LDA predicts that a neutral Ge-on-Bi antisite defect (site 1 of 2) in a sheet of GeBi2Te4 (28-atom cell) has a theoretical largest energy gap near the Fermi level of 0.596 eV and a theoretical electronic gap between occupied and empty levels of 0.000 eV.
GGA-PBEsol predicts that Cd5HgS2Se4 [No. 156] has a theoretical largest energy gap near the Fermi level of 0.209 eV and a theoretical electronic gap between occupied and empty levels of 0.209 eV.